Computed values

formula & symmetry & system & theory & remark & substitution energy E$_{sub}$ [eV] \\
\hline
AgAu$_3$La$_2$ & Fmmm & mercury substituting for gold ($\mathrm{Hg_{Au}}$) (site 1 of 2), 1/18 substitution & SG4 & doubtful: it includes the strain energy of another functional's geometry & 0.15 \\
Al$_4$Ni$_2$CoRu & P4/mmm & indium substituting for ruthenium ($\mathrm{In_{Ru}}$), 1/4 substitution & DFT (PBEsol) & - & 3.31 \\
Ga$_4$Co$_3$Mn & P4/mmm & iridium substituting for cobalt ($\mathrm{Ir_{Co}}$) (8-fold site), 1/12 substitution & r2SCAN meta-GGA & doubtful: the cells may be in different spin or electronic states, so their differences needn't come from the stated change & -0.03 \\
Sr4Pd5Zn3 & P-6m2 & In substituting for Zn (site 2 of 2), 1 in 9 & OFR2 & doubtful: it includes the strain energy of another functional's geometry & -0.08 \\
Mg2TiIn3S8 & R-3m & Ca substituting for Mg, 1 in 4 & WC & doubtful: it includes the strain energy of another functional's geometry & -0.99 \\
NbS$_3$-I & - & titanium substituting for niobium ($\mathrm{Ti_{Nb}}$) (site 2 of 2), 1/8 substitution & r2SCAN+D3(BJ) & - & -0.55 \\
In$_2$Ag$_2$SSe$_3$ & C2 & oxygen substituting for sulfur ($\mathrm{O_{S}}$), 1/4 substitution & optPBE-vdW & doubtful: it includes the strain energy of another functional's geometry & -0.68 \\
WNbTa$_2$S$_8$ & P3m1 & scandium substituting for tantalum ($\mathrm{Sc_{Ta}}$) (site 2 of 2), 1/6 substitution & MACE-MPA-0 (machine-learned potential) & doubtful: it includes the strain energy of another functional's geometry & -0.43 \\